Crystal & Symmetry & Case & Method & Remark & Result \\
\hline
α-quartz SiO2 & P3221 & C on Si's site next to interstitial H, charge +1, C1 symmetry, local vibrational mode: the 2nd highest of 6 & PBEsol at r2SCAN's lattice & its lab check passed, but had no case like this & vibrational frequency in the harmonic approximation 1522 1/cm \\
H-passivated Si(100)-2×1 surface made up of H–Si–Si–H dimers & - & band of the twist of CH2 bonded to two C (one mode per cell) at the reacting site after the step Si-H* + Si(nPr)(OMe)3 → Si-Si(nPr)(OMe)2* + MeOH, 1.2 nm² cell & r2SCAN+rVV10 & the product may have lower forms & vibrational frequency in the harmonic approximation 1322 1/cm; harmonic frequency of the deuterated isotopologue (D replacing H) 970 1/cm \\